DFT results

| crystal | case | functional | remark | core-level C 1s binding energy (from the vacuum level of the adsorbate-free surface, calibrated to one measured line) [eV] |
|---|---|---|---|---|
| bare alpha-Al₂O₃ (0001) | C atom (in C2H5; bonded to 3 H and C) of reacted GaEt3 (split into C4H10Ga (on Al and O) and C2H5 (on Al)), adsorbed at an areal density of 0.73/nm² | PBEsol ΔSCF on r2SCAN+rVV10 geometries | its lab check passed, but had no case like this; other products may be lower | 289.16 |
| clean a-InGaZnO₄ slab | C atom (in CH3; bonded to 3 H, and to 2 Zn of the surface) of the adsorbed product of the step AlMe2* → AlMe* + Me* (earlier: AlMe3 monomer dissociates at its bond to Me), adsorbed at an areal density of 0.86/nm² | r2SCAN ΔSCF on r2SCAN+rVV10 geometries | its lab check passed, but had no case like this; one small patch, and a learned potential made the glass; the product may have lower forms | 290.01 |
| amorphous SiO2 with 4.1 OH per nm² | C atom (in C16H41HfN4; bonded to 3 H and C; C-C 1.52 Å) of reacted Hf(NEt2)4 (turned into C16H41HfN4 (with H from the slab, on O)), coverage 0.34 per nm² | PBEsol ΔSCF on r2SCAN+rVV10 geometries | its lab check passed, but had no case like this; one small patch, and a learned potential made the glass; the surface is metastable, as it has a lower form; other products may be lower | 289.16 |
| bare Si(100), with buckled dimers (p(2×2)) | C atom (bonded to 2 H, C and S) of intact adsorbed EtSH, coverage 0.85 per nm² | r2SCAN ΔSCF on r2SCAN+rVV10 geometries | its lab check passed, but had no case like this; at best metastable, as a reacted form is lower; less sure, as electrons probably drifted into a level that the hole pulls down | 290.74 |